When monoclinic Rb₄Cu₃AuO₈ in #8 is calculated with r2SCAN, the ΔE_mix vs. Cmcm RbCuO₂ and Cmcm RbAuO₂ is 5.266 meV atom⁻¹.